Calculated properties

Within SG4, 4H-Ge (uniaxial strain ε = -0.8% along [11-20]) is found to have an energy relative to the unstrained cell of 0.540 meV/atom and a uniaxial stress, positive in tension of -0.932 GPa.